{"formula": "amorphous SiO2 with 4.1×10¹⁴ OH/cm²", "case": "reaction O-H* + SiH3(NiPr2) → O-SiH3* + HNiPr2 (SiH3(NiPr2) = (diisopropylamino)silane), surface cell area 1.45 nm², p = 10 Pa", "xc": "transition-state theory on r²SCAN+rVV10", "remark": "this method missed its lab check on sticking probabilities; one patch of a glass that a learned potential made; the reference surface relaxed to a lower form; the slab has a lower form", "Arrhenius activation energy for reaction from the adsorbed state (250 °C) [eV]": 0.31, "log10 A (s⁻¹), reaction from the adsorbed state, 250 °C": 12.5, "log10 of the surface reaction rate constant relative to the adsorbed state, k in s⁻¹, T = 250 °C": 9.5, "lg(k_rev/s⁻¹), T = 250 °C": 8.6, "log10 of the reactive uptake coefficient at 250 °C": -0.4}